InRhIrZr in I-4m2, neutral Rh-on-Zr antisite defect, periodic cell with 32 atoms by r2SCAN+D3(BJ)-ATM+SOC => D(E) averaged from about 0.4 eV below to about 0.4 eV above E_F 0.345 states/eV per atom
VNbS5 in P21/m by r²SCAN => D(E) averaged from about 0.4 eV below to about 0.4 eV above E_F 0.377 states/eV per atom
Hg2CdTe3 in Pmm2, neutral vacancy on the Cd sublattice, periodic cell with 24 atoms by HSE => computed largest E_g near the Fermi energy 0.545 eV, computed ε(lowest unoccupied) − ε(highest occupied) 0.000 eV
(110) Rh5ZrSc4 surface in P4/mmm, 4.5 Å thick film by r²SCAN => work function φ 3.8 eV
LiInI4O12 in P-1, sheet, 2 layers by GAM => E_vac − E_VBM 6.8 eV
AgRhTi4 in P4/mmm by SevenNet-0 (machine-learned potential) (remark: without LO-TO splitting) => highest Γ-point phonon frequency 245 cm^-1
SnGe7Se8 in Cm by TASK (remark: doubtful) => reciprocal of the direction-averaged inverse hole effective mass 0.510 m_0
InHf2N in R-3m, O substitutional on N, 1 out of 7 by WC (remark: doubtful: it includes the strain energy of another functional's geometry) => energy of substitution -0.3 eV
Ga2AgCuV4 in Pm by rev-vdW-DF2 (remark: doubtful: it includes the strain energy of another functional's geometry) => heat of formation 0.0 eV atom⁻¹
(001) La2Sb surface in Pnma, 21.0 Å thick film by r²SCAN => work function φ 2.7 eV
Pd2Te2SeS, Br substitutional on Se in a sheet, 1 out of 4 by optB88-vdW (remark: doubtful: it includes the strain energy of another functional's geometry) => energy of substitution -0.3 eV
Sr2B2S5 in P1, neutral B-on-S antisite defect (site 3 of 5), 36-atom cell, chemical potentials of the pure elements by MACE-MPA-0 (machine-learned potential) => E_f 4.8 eV
A15 SnV3 in Pm-3n, Rh substitutional on Sn, 25% Rh doping by SCAN+rVV10 => D(E) averaged from about 0.4 eV below to about 0.4 eV above E_F 1.175 states/eV per atom
(11-20) Cu2AgNi surface in R-3m, 6.6 Å thick film by vdW-DF3-opt2 => D(E) averaged from about 0.2 eV below to about 0.2 eV above E_F 0.668 states/eV per atom
Fe3Mn in P4/mmm by GGA-PBEsol => magnetic moment per atom 1.8 Bohr magnetons per atom
Ta2O5 in Pmmn, C substitutional on O (site 3 of 3), 5% C doping by r2SCAN+D3(BJ)-ATM => M_tot per cell 0.000 Bohr magnetons, maximum spin magnetic moment on a single atom 0.027 Bohr magnetons